a-InGaZnO4 at a low density of 5.24 g/cm³, O atom (bonded to 1 In and 2 Ga at 1.81 to 2.20 Å), melt-quench model no. 3, without defects | r2SCAN with semicore states (remark: such values missed their lab check; a learned potential made the glass; the sign means little, as η is near 1) | ¹⁷O NMR quadrupolar coupling parameter C_Q 4.74 MHz